Simulation summary

According to r2SCAN+rVV10, Mg2BiN (Imma, #74) has a volume per atom of 18.2 Å³ per atom.
At the r2SCAN meta-GGA level, CsGdS4 (P4/nbm) shows a volume per atom of 26.1 Å³ per atom.